First-principles data

cubic NaWO3
functional: r²SCAN
ρ_calc: 7.27 g/cm^3
E_compound − E_competing phases: 4 meV atom⁻¹
atomisation energy per atom: 5.80 eV atom⁻¹
DOS at EF: 0.19 per eV per atom

TlZnGaS4 [I-4, tetragonal], (100) facet
functional: band alignment in G0W0 (on r²SCAN's bands)
G0W0 ionization potential: 7.61 eV
depth of the G0W0 quasiparticle conduction band edge below the vacuum level: 5.30 eV

Bi2B8O15 [P-1, triclinic]
functional: r²SCAN
ΔHf: -2.35 eV atom⁻¹

orthorhombic GeSe
functional: r²SCAN+rVV10
ΔHf: -0.21 eV atom⁻¹
experimental value: formation enthalpy -50.3 kJ/mol, or -0.26066 eV/atom (298.15 K)

Lu3O3SCl [R-3m, rhombohedral]
functional: r²SCAN+rVV10
V/N: 16.3 Å³ per atom

NaNb3O3 [Pm-3m]
functional: PBEsol, harmonic
lowest Γ-point optical phonon frequency (PBEsol, negative if imaginary): 94 cm^-1
highest Γ-point phonon frequency without LO-TO splitting (PBEsol): 533 cm^-1
PBEsol frequency of the softest cell-doubling mode (negative values denote imaginary modes): -161 cm^-1
largest imaginary phonon frequency from PBEsol (shown as negative, 0 if none): -161 cm^-1
PBEsol highest phonon frequency ω_max: 533 cm^-1

4H-SiC grown at T = 1400 °C with anion share 1 and doped with Ga to 10^20 cm^-3
functional: VASP (PBEsol)
remark: in holes, at the solubility limit
common logarithm of the doping limit per cubic centimetre: 17.89

Co2NiGa3 [P21/m, monoclinic]
functional: r²SCAN
E_compound − E_competing phases: 24 meV atom⁻¹
DOS at EF: 0.29 per eV per atom

La4Sn3Sb8 [C2/m, monoclinic]
functional: r²SCAN+rVV10
V/N: 30.0 Å³ per atom

LiScSb [F-43m, cubic], (311) facet, another termination
functional: r²SCAN
E_surf: 0.20 J m-2

LuTeBr [C2/m, monoclinic]
functional: r²SCAN+D4
ρ_calc: 6.19 g/cm^3
E_compound − E_competing phases: 35 meV atom⁻¹

CrUO5(SO4) [P-1, triclinic]
functional: HSE06
calculated smallest direct gap: 3.91 eV